Computed values

crystal & space group & system & method & result \\
\hline
Zn$_2$SSe & P3m1, No. 156 & (11-20) surface, film 5.9 angstroms in thickness & PBE & E$_{vac}$ − E$_{VBM}$ 6.07 eV \\
TlBiS$_2$ & R-3m, No. 166 & Bi$_\text{Tl}^{0}$, (0001)-oriented, in-plane biaxial strain of +1.5%, supercell size 28 atoms & PBE & mean outward displacement of first-shell atoms from the defect site -0.253 Å; maximum displacement of a host atom from its unrelaxed position 0.266 Å \\